First-principles data

Within PET-MAD-S 1.6 (machine-learned potential), tetragonal W₂Zr₃ (I4/mmm) is found to have an elastic constant C44 of 20.12 GPa, a Poisson's ratio (Hill average) of 0.424, a longitudinal speed of sound in a polycrystal of 3.289 km/s, a transverse speed of sound in a polycrystal of 1.195 km/s and an elastic Debye temperature of 149.2 K.
Within MACE-MPA-0 (machine-learned potential), monoclinic Al₆WMo (C2/m) (remark: doubtful: it relaxed to a cell whose proportions differ from the given one's by over 8%) is found to have a shear modulus (Hill average) of 76.74 GPa, a Young's modulus (Hill average) of 196.9 GPa, a Poisson's ratio (Hill average) of 0.283, a longitudinal speed of sound in a polycrystal of 6.317 km/s, a transverse speed of sound in a polycrystal of 3.475 km/s and an elastic Debye temperature of 473.7 K.
Within LDA, tetragonal O (I4/mmm) (4 GPa, Fmmm starting configuration) (remark: doubtful: the cell's symmetry or starting geometry may have kept it from a lower structure) is found to have a density of states within about 0.2 eV of the Fermi level of 0.363 states/eV per atom and a mean Fermi velocity of 5.890 10⁵ m/s.
orthorhombic AuKSe (Cmcm) was studied in HSE06, where its calculated smallest direct gap equals 3.000 eV.
trigonal Zn₂CdPbSe₄ (P3m1) was studied in HSE06, where its volume equals 28 Å³ per atom.
Within r2SCAN+rVV10, trigonal Pt₂MoSe₃Te₃ (P3m1) is found to have a formation energy of -0.3 eV per atom.
Within PBEsol, cubic BiInCs₂Br₆ (Fm3̄m) ((001) in-plane biaxial strain of +2%, no out-of-plane cell relaxation) is found to have a mean electron effective mass of 0.14 electron masses.
Within DD-PBE0, Pb2ZrSnO6 (P4/mmm) is found to have a calculated smallest direct gap of 3.525 eV and a median energy of the optical transitions of 7.134 eV.
Within PBEsol, tetragonal Ni₃FeMn₂ (P4/mmm) (remark: without LO-TO splitting) is found to have a highest zone-center phonon frequency of 291 cm⁻¹.
tetragonal Sc₅SiTe₄ (I4/m) was studied in r2SCAN+SOC, where its density of states within about 0.2 eV of the Fermi level equals 0.593 states/eV per atom.
Within PBEsol, trigonal WGaBiO₆ (P312) (remark: without LO-TO splitting) is found to have a highest zone-center phonon frequency of 777 cm⁻¹.
cubic Cd₃Cr (Pm3̄m) was studied in WC (remark: not the ground state), where its density of states within about 0.2 eV of the Fermi level equals 0.510 states/eV per atom, its mean Fermi velocity equals 7.651 10⁵ m/s, its spin polarisation near the Fermi level equals -9.11 %, its shear modulus (Hill average) equals 25.76 GPa, its Young's modulus (Hill average) equals 69.35 GPa and its elastic constant C11 equals 90.20 GPa.
Sn3GeSi2 (C2221) was studied in PET-OMat-S (machine-learned potential), where its bulk modulus equals 48 GPa.
triclinic C₂ClNO (P1̄) was studied in GW (G₀W₀@r2SCAN), where its calculated smallest direct gap equals 6.851 eV.
tetragonal CdHg₂Te₃ (I4/mmm) was studied in HSE06, where its volume equals 28 Å³ per atom.
Within r2SCAN, monoclinic AlYN₂ (C2/m) is found to have a volume of 12 Å³ per atom.